Computed values

Q: What does DD-r2SCAN + one-dimensional multiphonon theory with HSE06 coupling give for an Al–C defect pair (Al_Si–C_Si) in beta-Si3N4 (spin-polarized, total moment 2 μB at charge state +1 and 1 μB at charge state 0) (remark: the same atoms are lower as another defect; from an extrapolated curve; such values missed their lab check badly, and real capture can be far faster)?
A: The direct multiphonon capture cross-section at 300 K (hole capture at charge 0) is 2.1e-15 cm².

Q: What does r2SCAN + one-dimensional multiphonon theory with HSE06 coupling give for a Mn–vacancy defect pair (Mn_Ga–V_N) in gallium nitride (GaN) (total spin moment of 4 μB in the +1 charge state and 5 μB in the 0 charge state, with a metastable structure in the +1 charge state) (remark: from an extrapolated curve; such values missed their lab check badly, and real capture can be far faster)?
A: The direct multiphonon capture cross-section at 300 K (hole capture at charge 0) is 1.6e-16 cm².

Q: What does r2SCAN + one-dimensional multiphonon theory with HSE06 coupling give for substitutional Re on the Cd site (Re_Cd) in cadmium telluride (CdTe) (total spin moment of 4 μB in the +1 charge state and 5 μB in the 0 charge state, with a metastable structure in the +1 charge state) (remark: from an extrapolated curve; such values missed their lab check badly, and real capture can be far faster)?
A: The direct multiphonon capture cross-section at 300 K (hole capture at charge 0) is 6.9e-16 cm².

Q: What does r2SCAN + one-dimensional multiphonon theory with HSE06 coupling give for a Ge–vacancy defect pair (Ge_Si–V_O) in alpha-quartz SiO2 (total spin moment of 1 μB in the +1 charge state and 0 μB in the 0 charge state, with a metastable structure in the 0 charge state) (remark: one charge is never the lowest (negative U); such values missed their lab check badly, and real capture can be far faster)?
A: The direct multiphonon capture cross-section at 300 K (hole capture at charge 0) is 3.2e-17 cm².

Task: estimate the HSE06 + one-dimensional multiphonon theory result for a S–vacancy defect pair (S_O–V_O) in monoclinic Ga2O3 (first O site 3-coordinate by Ga, mean 1.91 Å, second O site 4-coordinate by Ga, mean 2.01 Å, spin-only moments 0 μB (charge +2) and 1 μB (charge +1), charge +1 in a higher-lying local minimum) (remark: one charge is never the lowest (negative U); from an extrapolated curve; near or past the s-wave limit, so it only shows fast capture; such values missed their lab check badly, and real capture can be far faster).
Answer: direct multiphonon capture cross-section at 300 K (electron capture at charge +2) 5.4e-14 cm², direct multiphonon capture cross-section at 450 K (electron capture at charge +2) 1.2e-13 cm², direct multiphonon capture coefficient at 300 K (electron capture at charge +2) 1.2e-06 cm³/s and activation energy of the capture cross-section near 300 K (electron capture at charge +2) 0.06 eV

Q: What does DD-r2SCAN + one-dimensional multiphonon theory with HSE06 coupling give for substitutional Rh on the Ge site (Rh_Ge) in tetragonal GeO2 (spin-polarized, total moment 1 μB at charge state 0 and 0 μB at charge state -1) (remark: other routes probably dominate; such values missed their lab check badly, and real capture can be far faster)?
A: The direct multiphonon capture cross-section at 300 K (hole capture at charge -1) is 1.5e-19 cm².

Task: estimate the HISS + one-dimensional multiphonon theory with HSE06 coupling result for Os on Ti's site in rutile TiO2 (space group P42/mnm) (net spin 3 μB at charge +1 and 2 μB at charge 0) (remark: depends on the cell's size; from an extrapolated curve; other routes probably dominate; such values missed their lab check badly, and real capture can be far faster).
Answer: direct multiphonon capture cross-section at 300 K (electron capture at charge +1) 6.2e-16 cm²

Q: What does DD-r2SCAN + one-dimensional multiphonon theory with HSE06 coupling give for Cr on Sn's site in rutile SnO2 (space group P42/mnm) (net spin 2 μB at charge +2 and 1 μB at charge +1) (remark: the spin is unsure; from an extrapolated curve; other routes probably dominate; such values missed their lab check badly, and real capture can be far faster)?
A: The direct multiphonon capture cross-section at 300 K (electron capture at charge +2) is 2.2e-24 cm².

Task: estimate the r2SCAN + one-dimensional multiphonon theory with HSE06 coupling result for substitutional Bi on the Hf site (Bi_Hf) in hafnon (HfSiO4) (spin-polarized, total moment 0 μB at charge state +1 and 1 μB at charge state 0) (remark: other routes probably dominate; depends on where the coupling is taken; such values missed their lab check badly, and real capture can be far faster).
Answer: direct multiphonon capture cross-section at 300 K (hole capture at charge 0) 2.7e-18 cm²

Q: What does r2SCAN + one-dimensional multiphonon theory with HSE06 coupling give for substitutional Rh on the Ti site (Rh_Ti) in tetragonal SrTiO3 (spin-polarized, total moment 3 μB at charge state +2 and 2 μB at charge state +1) (remark: the carrier changes its orbital on the way; depends on the cell's size; may include a distortion of the host itself; from an extrapolated curve; other routes probably dominate; such values missed their lab check badly, and real capture can be far faster)?
A: The direct multiphonon capture cross-section at 300 K (electron capture at charge +2) is 5.2e-21 cm².

Q: What does DD-r2SCAN + one-dimensional multiphonon theory with HSE06 coupling give for substitutional Mn on the Al site (Mn_Al) in aluminum nitride (AlN) (spin-polarized, total moment 3 μB at charge state +1 and 4 μB at charge state 0) (remark: from an extrapolated curve; other routes probably dominate; such values missed their lab check badly, and real capture can be far faster)?
A: The direct multiphonon capture cross-section at 300 K (hole capture at charge 0) is 4.9e-20 cm².

Q: What does DD-r2SCAN + one-dimensional multiphonon theory with HSE06 coupling give for substitutional Pt on the Al site (Pt_Al) in α-Al2O3 (spin-polarized, total moment 1 μB at charge state -2 and 0 μB at charge state -3) (remark: one charge is never the lowest (negative U); depends on where the coupling is taken; such values missed their lab check badly, and real capture can be far faster)?
A: The direct multiphonon capture cross-section at 300 K (electron capture at charge -2) is 6.4e-23 cm².

Task: estimate the r2SCAN + one-dimensional multiphonon theory with HSE06 coupling result for an As–Ni defect pair (As_Si–Ni_i) in Si (spin-polarized, total moment 0 μB at charge state +1 and 1 μB at charge state 0) (remark: the pair isn't bound at some charges; depends on the cell's size; from an extrapolated curve; such values missed their lab check badly, and real capture can be far faster).
Answer: direct multiphonon capture cross-section at 300 K (electron capture at charge +1) 2.2e-14 cm²

Task: estimate the HSE06 + one-dimensional multiphonon theory result for interstitial N in bixbyite In2O3 (space group Ia-3) (net spin 2 μB at charge +1 and 1 μB at charge 0) (remark: other routes probably dominate; such values missed their lab check badly, and real capture can be far faster).
Answer: direct multiphonon capture cross-section at 300 K (electron capture at charge +1) 6.2e-19 cm², direct multiphonon capture cross-section at 150 K (electron capture at charge +1) 9e-20 cm², direct multiphonon capture cross-section at 450 K (electron capture at charge +1) 1.5e-18 cm², direct multiphonon capture coefficient at 300 K (electron capture at charge +1) 1.6e-11 cm³/s and activation energy of the capture cross-section near 300 K (electron capture at charge +1) 0.07 eV

Task: estimate the HISS + one-dimensional multiphonon theory with HSE06 coupling result for a Ta interstitial (Ta_i) in gallium arsenide (GaAs) (spin-polarized, total moment 2 μB at charge state +1 and 1 μB at charge state 0) (remark: other routes probably dominate; depends on where the coupling is taken; such values missed their lab check badly, and real capture can be far faster).
Answer: direct multiphonon capture cross-section at 300 K (electron capture at charge +1) 3.3e-17 cm²

Task: estimate the HSE06 + one-dimensional multiphonon theory result for a Lu–Lu defect pair (Lu_Hf–Lu_Hf) in monoclinic HfO2 (space group P2_1/c) (total spin moment of 1 μB in the -1 charge state and 0 μB in the -2 charge state, with a metastable structure in the -1 charge state) (remark: one charge is never the lowest (negative U); the pair isn't bound at some charges; the host also self-traps holes; from an extrapolated curve; near or past the s-wave limit, so it only shows fast capture; such values missed their lab check badly, and real capture can be far faster).
Answer: direct multiphonon capture cross-section at 300 K (hole capture at charge -2) 3e-12 cm², direct multiphonon capture cross-section at 150 K (hole capture at charge -2) 5.9e-12 cm², direct multiphonon capture cross-section at 450 K (hole capture at charge -2) 2e-12 cm², direct multiphonon capture coefficient at 300 K (hole capture at charge -2) 2e-05 cm³/s and activation energy of the capture cross-section near 300 K (hole capture at charge -2) -0.03 eV